Simulation summary

[r²SCAN+SOC] hexagonal B2BaCu3 [P6/mmm]: electronic density of states near the Fermi level (within about 0.2 eV) = 0.373 states/eV per atom
[LDA] Ge3TeSe8 [R-3m], on the lattice of Sn3TeSe8: electronic density of states near the Fermi level (within about 0.4 eV) = 0.404 states/eV per atom
[HISS] tetragonal Al3Os4Si [P4/mmm]: calculated band gap = 0.00 eV
[MACE-MPA-0 (machine-learned potential)] monoclinic S4Sr [P2/m] (remark: doubtful): lowest zone-center optical phonon frequency (negative if imaginary) = 32.31 1/cm